According to r²SCAN+D3(BJ), HfS2 [R-3m] (at 1.5 GPa) has a lowest optical-branch frequency at the BZ center (negative for an imaginary mode) of 162.4 cm^-1. At the optB86b-vdW level, Ga₄AlP₂Bi₃ [R3m] shows a density of states N(E) averaged over approximately E_F ± 0.2 eV of 0.107 states/eV per atom. At the AM05 level, PbAg₂O₂ [C2/c] shows a calculated energy gap of 1.11 eV. At the r2SCAN meta-GGA level, KCsH₂I₄ [I422] (at 1 GPa) shows a lowest optical-branch frequency at the BZ center (negative for an imaginary mode) of 18.13 cm^-1. At the r2SCAN meta-GGA level, HgMgGe₂As₃P [P1] shows a volume of 24.2 Å³ per atom. At the optPBE-vdW level, GaPdO₂ [P6₃/mmc] shows a lowest optical-branch frequency at the BZ center (negative for an imaginary mode) of 58.64 cm^-1. According to PBEsol+D3, CaB2C2 [I4/mcm] has a calculated energy gap of 0.37 eV. At the optPBE-vdW level, Ca₂HFCl₂ [P-4m2] shows a volume of 17.3 Å³ per atom.